Simulation summary

Calculations on a surface Ru atom (bonded to 6 Al and 4 Ru, and to 2 Cl and Mo of the adsorbate; 0.4 Å above the adsorbate-free surface's top heavy atom) beside intact adsorbed MoOCl4 on clean RuAl(110) surface (coverage 1.00 per nm²) with r2SCAN ΔSCF on r2SCAN+rVV10 geometries (remark: its lab check passed, but had no case like this; its calibration, in a metal, may not carry over; at best metastable, as a reacted form is lower) yield a Ru 3d5/2 core-level binding energy relative to EF (calibrated against one experimental peak) of 279.21 eV.

With LAK on r2SCAN geometries, we obtain for an In atom (bonded to 4 O; to 5 O without the defect; 2.27 Å from the defect) at an O vacancy (charge 0; the missing O was bonded to 3 In; nearest metals In at 1.8 Å, In at 1.9 Å, In at 2.3 Å, Ga at 3.2 Å and Zn at 3.6 Å) in InGaZnO4 in a low-density amorphous state at 4.75 g/cm³ (remark: such values missed their lab check, which had only other elements; a learned potential made the glass) an indium-115 quadrupolar coupling C_Q of -332 MHz.

With LAK with a full core hole on r2SCAN geometries, we obtain for an O atom (neighbours Ga at 1.97 Å (which has 5 O), In at 2.10 Å (5 O), In at 2.29 Å (5 O), In at 2.33 Å (5 O)) in a-In-Ga-O (cation ratio In:Ga = 1:1) (defect-free, quenched sample 1, rearranged to a lower form, 1 eV broadening, energy scale calibrated to ZnO's measured peak) (remark: such values missed their lab check; a learned potential made the glass) an E_onset (O K-edge, σ = 0.25 Mb) of 531.70 eV, a center of mass of the O K-edge XAS spectrum between 528 and 548 eV of 538.35 eV, an O K-edge NEXAFS peak position (1st of 4) of 532.9 eV, an absorption peak position E_peak at the O K edge (peak 2 of 4) of 534.9 eV, a position of the 3rd of 4 oxygen K-edge X-ray absorption peaks of 537.0 eV and an E_peak (O K-edge XAS, peak 4 of 4) of 539.5 eV.

With G₀W₀@r2SCAN + r2SCAN relaxation energies, we obtain for Co on C's site in C [Fd-3m] (remark: less sure for a partly filled d or f shell; the host's gap may be too narrow; not converged with the cell's size; not checked against measurements) an E(+1/0) - E_VBM of 2.33 eV.

With ωB97M-V/SMD//B3LYP-D4, we obtain for H3PO4-induced scission of the Si–O linkage of Si(OH)F2-OH in the aqueous phase (3 further explicit waters, etchant at 1 mol/L, associative path) (remark: this method missed its lab check; in ωB97M-V/SMD it lies below a neighboring minimum, so is no barrier from that side) a Gibbs free energy of the second transition state (H transfer) relative to the separated reactants at 25 °C of 22.6 kJ/mol.

With transition-state theory on optB88-vdW//r2SCAN+rVV10, we obtain for the reaction AlMe2(OiPr) → AlC4H10O* + CH3* (AlMe2(OiPr) = isopropoxodimethylaluminium) at a full inhibitor layer of acetic acid (bound by AcOH → C2H3O2* + ½ H2; 7.4 per nm²) on clean W(110) surface (1.48 nm² cell, gas at 10 Pa) (remark: not checked against measurements; from a constrained structure, not a true saddle; with estimated vibrations) a log10 of the forward rate constant from the adsorbed state (s⁻¹) at 250 °C of -63.1.

Calculations on the aqueous conversion of [Cu(C2H7O7P2)(H2O)4]⁺ (octahedral, doublet, ligand bound by 1 alcohol OH and 1 phosphoryl O, protonated at coordinated alcohol O and phosphoryl O ×3) to [Cu(C2H7O7P2)(H2O)4]⁺ (square pyramidal, doublet, ligand bound by 1 phosphoryl O, protonated at alcohol O and phosphoryl O ×3) (ligand, in any protonation state: 1-hydroxyethane-1,1-diphosphonate) with r2SCAN-D4/SMD//B3LYP-D4 with no outer waters (remark: not checked against measurements) yield a ΔG° at 25 °C of 10.3 kJ/mol.

With ωB97M-V/C-PCM//B3LYP-D4, we obtain for the aqueous cleavage of the Si-O bond of Si(OH)F2-OSiH3 (a cluster model of SiO2) by water (helped by HF) (3 further explicit waters, etchant at 1 mol/L, associative path) (remark: this method missed its lab check) a reactant-complex free energy at 25 °C, referenced to the free reactants of 24.3 kJ/mol, a Gibbs free energy change at 25 °C from the separated reactants to transition state 1 (Si-O bond-forming step) of 45.5 kJ/mol, a ΔG of the first intermediate (adduct) vs. separated reactants at 25 °C of 34.5 kJ/mol, a ΔG‡ of TS2 (3 H transfers) measured from the separated reactants at 25 °C of 62.3 kJ/mol, a G_rel of intermediate 2 (adduct, 25 °C, reference: reactants at infinite separation) of 52.9 kJ/mol and a ΔG(TS3, H transfer) vs. separated reactants at 25 °C of 60.8 kJ/mol.

With RPBE, we obtain for Fe at the coincidence interface of Cu(111) with β-Si3N4(0001) (one solute atom per 0.50 nm², matched at 9:1 surface cells, rotated by 0°, Si3N4 strained by -0.3% and -0.3%) (remark: the same calculation in r2SCAN missed its lab check; an idealized interface, with no sites tried inside the Si3N4; the conductor would break within itself first; the fracture surfaces are metastable) a solute-induced change in the work of separation per solute atom in the Rice-Wang model, solute on the Cu side after fracture (negative = embrittling) of 0.47 eV.

With r2SCAN with HSE06 band edges, we obtain for interstitial Ar in zinc-blende GeSi [F-43m] (in the growth that favours it most, with chemical potentials relative to the elements of 0 eV for Ar) (remark: a lower state may be missing; not checked against measurements) a formation energy E_f of the defect with charge 0 for a Fermi level at the top of the valence band of 5.88 eV and a defect formation energy with EF halfway between the VBM and CBM of 5.88 eV.

With DFT-PBEsol, we obtain for anatase TiO2 with 2 Ga for Ti and 1 W for Ti in 8 formula units (lowest arrangement found, stress-free, space group Cm, the ideal anatase cell's axes a ≤ b) (remark: not checked against measurements; includes local shifts around the defects) an average Ti polar off-centering along a of 0.000 Å, a polar displacement parallel to b averaged over titanium sites of 0.008 Å, a polar displacement parallel to c averaged over titanium sites of 0.026 Å and an ionic dipole moment per unit volume from formal charges of 2.3 μC/cm2.

With DFT-PBEsol, we obtain for interstitial nitrogen at the coincidence boundary between RuAl(110) and the Ta-terminated (0001) surface of WC-type TaN (one solute atom per 1.51 nm², matched at 6:10 surface cells, rotated by 24.7°, TaN strained by 1.6% and -0.5%) (remark: the same calculation in r2SCAN missed its lab check; an idealized interface, with no sites tried inside the TaN; the conductor would break within itself first) a Δ(2γ_int) per solute atom in the Rice-Wang model, solute on the RuAl fracture surface (negative = embrittling) of 0.14 eV.

Calculations on the gas-phase reaction MnCp(CO)2(NCMe) → MnCp(CO)2 + MeCN (NCMe: acetonitrile) with PBE0-D3(BJ) yield a r(Mn-N), leaving ligand, reactant geometry of 1.901 Å, a total Wiberg-Mayer bond order to the leaving ligand of 0.50, an inverse compliance constant of the breaking bond of 190 N/m, a sum of Bader atomic charges over the leaving ligand in the reactant of -0.06 e and a vertical electronic dissociation energy (unrelaxed fragments) of 157 kJ/mol.

With r2SCAN+rVV10, we obtain for the reaction Ga(CH3)3(g) + H* → Ga(CH3)2* + CH4(g) (exchange with a surface group; the molecule's C atom bonds to the surface group's H atom, and the rest of the molecule stays on the surface) at a surface Al atom on H-passivated AlN(0001) (H on three top atoms in four, 1.00 nm² cell) (remark: not checked against measurements; other bonds change too) an activation barrier relative to the start of the reaction pathway of 2.89 eV and a TS energy vs. separated reactants of 0.91 eV.

With rev-vdW-DF2, we obtain for surface-bound Rh(CH3CH(CH2)CH3)F2 on RhAl(110) with mixed aluminum–rhodium termination a shortest bond between an Rh atom of the adsorbate and an Rh atom of the surface of 2.60 Å, a shortest Rh–Al bond length between adsorbate and surface of 2.82 Å, a shortest F–Al bond length between adsorbate and surface of 1.81 Å, an adsorbate Rh–C bond length of 2.04 Å, a longest C-C bond length in the adsorbate of 1.53 Å and an adsorbate Rh–F bond length of 2.06 Å.

Calculations on wurtzite Ga0.75Sc0.25N with La on 12.5% of the cation sites (stress-free, one quasi-random Ga30Sc12La6N48 cell) with DFT-HSE06 (remark: this method missed its lab check) yield a theoretical band gap (counting any defect levels) of 2.91 eV.

With RPBE//r2SCAN+rVV10, we obtain for the reaction SiMe3(NMe2) → C5H14NSi* + H* (by C-H scission, on the surface's metal atoms; SiMe3(NMe2) = (dimethylamino)trimethylsilane) on bare tetragonal W2N(001), of the β-Mo2N type (1.46 nm² cell) (remark: r2SCAN+rVV10 missed its lab check on barriers; a structure isn't fully relaxed; its electronic state is in doubt; the slab has a lower form) an activation energy from the adsorbed state of 0.73 eV and an apparent activation energy relative to the separated reactants of 1.18 eV.

Calculations on the reaction TiI4(g) + SiH4(g) → Ti(SiH3)I3(g) + HI(g) with CCSD(T)//ωB97X-D3(BJ) (remark: not checked against measurements; its basis overbinds saddles with such heavy atoms, so the barrier is probably too low) yield an activation enthalpy ΔH‡ at 298 K for the singlet pathway from isolated reactants of 195.9 kJ/mol.

With TASK on r2SCAN geometries, we obtain for heavily indium-doped Si3Ge (P-4m2) with 12.5% germanium-site substitution (1.5×10²¹ cm⁻³) (ordered alloy, periodic array of neutral dopants, at the undoped r2SCAN lattice, no spin-orbit coupling) (remark: not checked against measurements) an EV − EF of 0.439 eV and an EC − EF of 0.992 eV.

With one-shot HSE06 on r2SCAN+rVV10 orbitals and geometries, we obtain for a vacuum-separated HfO2 (-111) slab containing 6 cation layers and constructed from the monoclinic structure (space group P21/c) (bare, doped with 2 In for Hf and 1 O vacancy per 44 Å² cell, dopants in the outermost cation layer) (remark: not checked against measurements) a solution energy (taking up bixbyite In2O3 and giving off monoclinic HfO2) of 0.090 eV per In.

With ωB97M-V/SMD//B3LYP-D4, we obtain for the silicon nitride cluster model Si(NHSiH3)(NH2)2-NH2 at the first transition state of its H3PO4-facilitated Si–N hydrolysis in water (3 further explicit waters, etchant at 1 mol/L, associative path; at this point: Si-O forms) a Si(central)–N(leaving) Wiberg index of 0.77, an IAO charge on the central Si atom of 1.74 e, an IAO-derived partial atomic charge on the N being displaced of -0.98 e and a Wiberg bond order of the Si–O bond being formed of 0.18.

With r2SCAN+rVV10, we obtain for the reaction OH(surface) + HF(g) → F(surface) + H2O(g) on amorphous HfO2 with 6.7 × 10¹⁴ OH cm⁻² originally, after conversion of 5.0 × 10¹⁴ cm⁻² of them to F (1.20 nm² cell) (remark: not checked against measurements; a rebuilt layer, which a real surface needn't reach; one patch of a glass that a learned potential made) an average reaction energy from zero to this coverage of -0.46 eV and a coverage-averaged reaction energy, 3.3 nm⁻² → this coverage of -0.30 eV.

With rev-vdW-DF2, we obtain for CH2C(C)CH2/Ru(10-11) a net charge of the adsorbed species by Bader analysis of -0.77 e, a ΔWF on adsorption, 0.93 nm² per adsorbate of -0.53 eV and a largest harmonic frequency of the adsorbed species of 3088 cm^-1.

With ωB97X-D3(BJ), we obtain for gaseous Ga(SiH3)2⁺ (singlet, cation of: bis(silyl)gallium) a Ga–Si distance (center to ligand) of 2.411 Å and a θ(Si–Ga–Si) of 180 °.